Computed values

With DFT (LDA), we obtain for the LaPd2Sb2 (100) surface (space group P4/nmm) (4.6 Å slab) a D(E) averaged from about 0.2 eV below to about 0.2 eV above EF of 0.588 states/eV per atom.
Calculations on the AgAl (11-20) surface (space group R-3m) (8.7 Å slab) with DFT-PBE yield a D(E) averaged from about 0.2 eV below to about 0.2 eV above EF of 0.412 states/eV per atom.
With DFT-PBE, we obtain for the NbNiSi (110) surface (space group F-43m) (10.0 Å slab) (remark: doubtful) a D(E) averaged from about 0.2 eV below to about 0.2 eV above EF of 0.454 states/eV per atom.
With DFT-PBEsol, we obtain for WC-type vanadium nitride (remark: doubtful) a D(E) averaged from about 0.2 eV below to about 0.2 eV above EF of 0.152 states/eV per atom.
Calculations on the ordered WGe0.5Si1.5 (010) surface (space group Cmmm) (7.9 Å slab) with r2SCAN+SOC yield a D(E) averaged from about 0.2 eV below to about 0.2 eV above EF of 0.470 states/eV per atom.
With DFT-PBEsol, we obtain for CrFe2 (space group P-3m1) a D(E) averaged from about 0.2 eV below to about 0.2 eV above EF of 1.001 states/eV per atom, a mean Fermi velocity ⟨vF⟩ of 3.367 10⁵ m/s, a spin polarization ratio near the Fermi energy of 15.86 % and a maximum atom-resolved spin moment of 1.963 Bohr magnetons.
Calculations on a (100) film of WP (about 11 Å thick) with revPBE yield a D(E) averaged from about 0.2 eV below to about 0.2 eV above EF of 0.467 states/eV per atom.
With DFT (r2SCAN), we obtain for the ordered Hf0.5Ti0.5Si (010) surface (space group P21/m) (7.4 Å slab) a D(E) averaged from about 0.2 eV below to about 0.2 eV above EF of 0.515 states/eV per atom.
Calculations on AlVTe4 (space group P2/m) with PBE+D3(BJ) yield a D(E) averaged from about 0.2 eV below to about 0.2 eV above EF of 0.612 states/eV per atom, a spin polarization ratio near the Fermi energy of 30.82 % and a maximum atom-resolved spin moment of 1.072 Bohr magnetons.
With DFT-PBE, we obtain for the ordered PdGe0.5Si0.5 (010) surface (space group Pmc21) (18.8 Å slab) a D(E) averaged from about 0.2 eV below to about 0.2 eV above EF of 0.396 states/eV per atom.
Calculations on the rock-salt vanadium carbide (001) surface (8.2 Å slab) with DFT-PBEsol yield a D(E) averaged from about 0.2 eV below to about 0.2 eV above EF of 0.599 states/eV per atom.
Calculations on the (010) surface of WMoGeSi3 (space group Amm2) (4.6 Å film) with DFT-PBEsol yield a D(E) averaged from about 0.2 eV below to about 0.2 eV above EF of 0.651 states/eV per atom.
Calculations on L12 ZrIr3 (space group Pm-3m) with DFT (r2SCAN) yield a D(E) averaged from about 0.2 eV below to about 0.2 eV above EF of 0.648 states/eV per atom and a mean Fermi velocity ⟨vF⟩ of 5.232 10⁵ m/s.
With DFT-PBE, we obtain for the (311) surface of Ni (space group Fm-3m) (5.2 Å film) a D(E) averaged from about 0.2 eV below to about 0.2 eV above EF of 1.668 states/eV per atom, a spin polarization ratio near the Fermi energy of -77.92 % and a maximum atom-resolved spin moment of 0.762 Bohr magnetons.
With PBE+D3(BJ), we obtain for a sheet of Pt2SSe3 (space group C2/m) (2 layers) (remark: doubtful) a D(E) averaged from about 0.2 eV below to about 0.2 eV above EF of 0.150 states/eV per atom.
With DFT (LDA), we obtain for TiCu (space group P4/mmm) a D(E) averaged from about 0.2 eV below to about 0.2 eV above EF of 1.039 states/eV per atom and a mean Fermi velocity ⟨vF⟩ of 4.261 10⁵ m/s.